DFT results

[r²SCAN on r²SCAN+rVV10 geometries] bare, unpassivated (111) Cu2O, surface Cu atom (bonded to O, and to N of the adsorbate; 0.3 Å below the adsorbate-free surface's top heavy atom) beside intact adsorbed SiMe2(NMe2)2, coverage 0.81 per nm² (remark: another termination may be more stable; the surface is metastable, as it has a lower form): ground-state Bader charge of Cu = 0.53 e, final-state partial charge on Cu from Bader analysis, including the charge of the core hole = 1.10 e